Calculated properties

RuAl (space group Pm-3m), vacant Ru site at the (110) slip plane in the maximum-energy configuration along the [001] slip path; PBEsol on r2SCAN geometries (remark: not checked against measurements; the reference site may not be converged; the straight path's top, though a path that relaxes sideways is lower); ΔE_seg (site adjacent to the fault plane, nearest position, negative = segregation favored): -0.731 eV
amorphous SiO2 with 4.1 OH/nm², reaction O-H* + Ta(NMe2)5 → O-Ta(NMe2)4* + HNMe2 (Ta(NMe2)5 = pentakis(dimethylamido)tantalum) at a full inhibitor layer of (dimethylamino)trimethylsilane (bound by SiMe3(NMe2) + H* → SiC3H9* + C2H7N; 2.8 per nm²), less one molecule per cell,, 1.45 nm² periodic slab model; r2SCAN+rVV10 (remark: not checked against measurements; one patch of a glass that a learned potential made; the slab has a lower form); apparent barrier (transition state vs. separated reactants): -0.12 eV; reaction barrier from the adsorbed state: 0.57 eV; transition-state energy difference between the inhibited and uninhibited surfaces (inhibited − uninhibited, each at its best site): 1.10 eV; reaction energy from the separated reactants to the adsorbed products: -0.84 eV; E(separated products) − E(separated reactants): -0.47 eV
CoAl (space group Pm-3m), bound S–vacancy pair, with the vacancy on the Al site,, S with 8 Co and 6 Al neighbors, incl. vacancy formation, μ_S from H2S with H2 released, μ_Al from pure Al; r²SCAN (remark: not checked against measurements; run without spin, though r2SCAN would give the crystal moments); solution energy without ZPE correction: 3.56 eV; solution energy E_sol including zero-point energy: 3.46 eV
gaseous MoO(OH)⁺, triplet, cation of: hydroxooxomolybdenum; PBE0-D3(BJ)//ωB97X-D3(BJ) (remark: the singlet is spin-contaminated, so the true gap is probably about twice this); ΔE(triplet → singlet) excluding zero-point energy: 0.30 eV